AuCsO8S2 [P-1] by GGA-PBEsol (remark: doubtful) → mean electron effective mass 4.43 m_e
C4H10N2O4 [P2_12_12_1] by EV93 → mean electron effective mass 3.38 m_e
ordered Ca0.5Ba0.5InCl3 [R3] by HSE → mean electron effective mass 0.84 m_e
aluminum zirconium titanium oxide Al4ZrTi2O12 [R-3], -3% uniaxial strain along [11-20] by r²SCAN (remark: doubtful) → mean electron effective mass 2.58 m_e
FNb2O7Sb [Cmmm], -1.5% biaxial strain in the (001) plane by GGA-PBEsol → mean electron effective mass 0.35 m_e
lanthanum copper zirconium sulfide La3CuZrS7 [P6_3], +2.4% biaxial strain in the (10-10) plane by GGA-PBEsol → mean electron effective mass 0.99 m_e
SnSi3As4S4 [P1] by rev-vdW-DF2 → mean electron effective mass 0.43 m_e
carbon diselenide (CSe2) [P4_2/mnm] by TASK (remark: doubtful) → mean electron effective mass 1.59 m_e
stannite CuInMn2Se4, -0.5% uniaxial strain along [110] by GGA-PBEsol → mean electron effective mass 0.27 m_e
hydrogen chloride (HCl) [Pnma] by SCAN → mean electron effective mass 0.50 m_e
sodium zinc tin selenide Na2ZnSnSe4 [Fmm2] by SOGGA → mean electron effective mass 0.24 m_e
C6H14P4O4Te2 [P-1] by SOGGA11 → mean electron effective mass 0.91 m_e
C18H8N4O2 [C2/m], at 0.5 GPa by rVV10 (remark: doubtful) → mean electron effective mass 1.29 m_e
Ca3NP2Y [Immm], on the lattice of Ca3LaNP2 by GGA-PBEsol → mean electron effective mass 0.27 m_e
strontium bismuth sulfide SrBi2S4 [R-3m] by MS1 → mean electron effective mass 0.32 m_e
GeS2Sr [P4/mmm] by r²SCAN → mean electron effective mass 0.17 m_e
C7H8Cl2O4 [C2], at 2 GPa by TASK (remark: doubtful) → mean electron effective mass 5.31 m_e
ordered Si0.5Ge0.5O2 [I-4] by GLLB-SC → mean electron effective mass 0.62 m_e
barium calcium oxide BaCa5O6 [C2/m], -1.5% biaxial strain in the (001) plane by GGA-PBEsol (remark: doubtful) → mean electron effective mass 0.53 m_e
B2 calcium oxide by mTASK → mean electron effective mass 0.59 m_e; vs experimental value: CaO (phase not stated): electron mass = 0.68 m_e (700 to 800 K, polaron, Hall mobility)
N [P-1], at 3 GPa by PBEsol+D3 → mean electron effective mass 1.15 m_e
ordered Mg0.5Cd0.25Zn0.25Te [I-42m], -1% biaxial strain in the (001) plane by r²SCAN → mean electron effective mass 0.16 m_e
NaO8P3 [C2/m] by TPSS → mean electron effective mass 0.70 m_e
BrFO2 [Cc] by TASK (remark: doubtful) → mean electron effective mass 1.94 m_e
ordered LiTa0.5Nb0.5O3 [Imm2] by r²SCAN+rVV10 → mean electron effective mass 0.57 m_e
Al3As2CuSe2 [P-4m2] by DFT-LDA → mean electron effective mass 0.13 m_e
tantalum vanadium nitride Ta3V3N10 [Amm2], -0.5% biaxial strain in the (001) plane by TM (remark: doubtful) → mean electron effective mass 0.58 m_e
gallium niobate (GaNbO4) [P1], P1 order with 65% unlike pairs by GGA-PBEsol (remark: doubtful: it relaxed to a cell whose proportions differ from the given one's by over 8%) → mean electron effective mass 2.90 m_e
carbon dioxide phase III, at 0.5 GPa by r²SCAN+D3(BJ) → mean electron effective mass 0.71 m_e
orthorhombic AgCNS [Pnnm], +1% uniaxial strain along [001] by GGA-PBEsol → mean electron effective mass 0.63 m_e
vacancy-ordered double perovskite cesium hexachloroplatinate, -0.8% uniaxial strain along [110] by GLLB-SC (remark: doubtful) → mean electron effective mass 1.01 m_e
Na3BrI2 [Imm2], on the lattice of Ag3BrI2 by HSE → mean electron effective mass 0.33 m_e